crystal  space group  system  functional  remark  result
Y-Pd-Au compound YPd2Au8  -  (100) thin film, ≈7-Å-thick layer, indices in the ordered crystal's lattice basis  rev-vdW-DF2  doubtful  density of states within about 0.2 eV of the Fermi level 0.434 states/eV per atom
ordered W0.5Mo0.5(100) slab  P4/nmm, #129  slab thickness = 4.4 Å  HSE12s  doubtful: it includes the strain energy of another functional's geometry  surface energy 3.42 J/m²
Ti4V2C3N3  P3m1  neutral C-on-N antisite (site 2 of 3), 48-atom cell, from the pure elements  DFT-r2SCAN  -  defect formation energy 1.63 eV
CrRu5Si4  P4/mmm  (101) surface, 8.5 Å film  DFT (LDA)  not the ground state; doubtful  spin polarisation near the Fermi level 16.31 %
Pd5Au7  -  (100) film, about 13 Å thick ({10-12} on the underlying hexagonal axes), with Ni for the outermost Au  DFT-PBEsol  -  mean distance to the nearest neighbour 2.700 Å; height between the outermost atoms 11.25 Å; distance from a replaced site to the nearest atom of the rest of the film 2.509 Å
Pt-Rh-Ni-Al compound PtRhNiAl3  I4/mmm, #139  -  DFT-r2SCAN  -  elastic Debye temperature 429.5 K
Sr-Ni-Ga compound SrNi4Ga2  I4/mcm, #140  (101) facet, slab thickness = 10.5 Å  DFT-HSE06  -  density of states within about 0.2 eV of the Fermi level 0.445 states/eV per atom
CaAg2SnS4 (calcium silver tin sulfide)  I-42m, #121  (100) facet, slab thickness = 15.3 Å  DFT-HSE06  -  ionization potential 6.35 eV
Mg-Zn-Al compound Mg3ZnAl  C2/m, #12  -  rev-vdW-DF2  -  calculated band gap 0.00 eV
AlC2Zr3 MAX phase  P63/mmc, #194  Ta(Zr) (3-fold site), 1-in-24 replacement  DFT-HSE06  -  substitution energy 0.16 eV
Sr-La-In compound SrLa5In4  P4/mmm, #123  Cd(In) (site 2 of 2), 1-in-16 replacement  DFT-PBEsol  -  substitution energy 0.42 eV
Ti4Mn3Ir  Pmmm  -  DFT-r2SCAN  doubtful  net moment 0.19 μB per atom
Ni-Au compound NiAu3  P4/mmm, #123  neutral C(i), supercell of 32 atoms, under gold-rich conditions  DFT-r2SCAN  -  defect formation energy 1.22 eV
WMoCrC3 (tungsten molybdenum chromium carbide)  P3m1, #156  (11-20) facet, slab thickness = 8.5 Å  r²SCAN+rVV10  -  density of states within about 0.2 eV of the Fermi level 0.478 states/eV per atom
V-Cr compound VCr5  Cmmm, #65  (010) facet, slab thickness = 18.0 Å  DFT (LDA)  doubtful: it includes the strain energy of another functional's geometry  surface energy 3.81 J/m²
RhCo3Sb12 (rhodium cobalt antimonide)  R-3, #148  Bi(Sb) (next to 1 Co, 1 Rh and 2 Sb), 1-in-24 replacement  DFT-HSE06  -  calculated widest gap near the Fermi level 0.421 eV; calculated gap between filled and empty levels 0.421 eV
purple plague (gold dialuminide)  Fm-3m, #225  (311) facet, slab thickness = 12.7 Å  r²SCAN+SOC  -  surface energy 1.70 J/m²
Ca2Cl3Cs2FH2  Fmmm, #69  -  MS0  -  energy of formation -1.99 eV per atom
ScNiAlN (scandium nickel aluminum nitride)  P4/nmm, #129  -  DFT-PBEsol  -  volume 12.7 Å³ per atom
CaMgF4 (calcium magnesium fluoride)  -  (001) thin film, thickness ≈ 8 Å, indices referred to the ordered cell, H substituted for the outermost F  DFT-HSE06  -  calculated smallest direct gap 5.705 eV
Ti-Co-Rh-Al compound Ti8CoRhAl6  P1, #1  -  DFT-PBEsol  -  mean distance from Rh to its 12 nearest neighbours 2.756 Å
Ti-V-Ir compound Ti2V2Ir  I4/mmm, #139  -  DFT (LDA)  doubtful: it includes the strain energy of another functional's geometry  energy of formation -0.44 eV per atom
Ti-Ta-Sn compound Ti2TaSn  P4/mmm, #123  (110) facet, slab thickness = 7.2 Å  DFT-r2SCAN  -  mean distance to the nearest neighbour 2.790 Å; distance between the film's outermost nuclei 5.535 Å; shortest distance between two atoms 2.731 Å
delafossite CuAlO2  R-3m  (11-20) surface, 10.0 Å film  DFT-HSE06  -  calculated band gap 3.06 eV